Computed values

crystal; space group; case; theory; remark; result
Cu2Al2Se3S; C2; (110) surface, ending in S over Al, from the bulk band edges; HSE06; -; VBM depth below vacuum 6.1 eV
Mo₅SiB₂ (molybdenum borosilicide); I4/mcm; (1 0 1) surface plane, terminated by a half layer of Si, with Mo beneath; r²SCAN; -; surface formation energy 3.2 J m-2
wolframite-type MgMoO4; P2/c; interstitial Mg; r²SCAN with HSE06 band edges; further charges may be stable; emission linewidth at 300 K for hole capture by the +1 charge state 0.64 eV
TlAlGeS₃; P2₁/m; Al-on-Ge antisite defect; r²SCAN with HSE06 band edges; further charges may be stable; "zero-phonon line (ZPL) for electron capture at q = 0 0.63 eV; reorganization energy for electron capture by the q = 0 defect 0.50 eV; average vibrational quantum for electron capture by a centre of charge 0 28 meV; lower bound on the Huang–Rhys factor S for electron capture in charge state 0 17.8; classical ΔE_b for nonradiative electron capture at charge 0 0.01 eV"
Y4.5Sc1.5WO12; R-3; random alloy; r²SCAN; -; "energy of mixing 10.1 meV atom⁻¹; Ω (regular solution model) 0.170 eV per shared site; volumetric mass density 5.67 g/cm³; unit-cell volume increase over the Vegard value 0.5 %"
GaSe; C2/m; Ga vacancy, site 4i at 0.25 0 0.7; r²SCAN+rVV10 with HSE06 band edges; further charges may be stable; "zero-phonon line (ZPL) for electron capture at q = +1 1.64 eV; reorganization energy for electron capture by the q = +1 defect 1.72 eV"
Sr₆GaN₅; P6₃/mcm; neutral missing Sr atom, at the Sr-rich extreme; r²SCAN; -; unrelaxed defect formation energy 5.90 eV
PtSnS₄; C2/m; -; r²SCAN+rVV10; -; "calculated electronic band gap of a single layer 1.45 eV; calculated E_g,dir (monolayer) 1.98 eV; calculated energy gap of an isolated layer including spin–orbit effects 1.49 eV"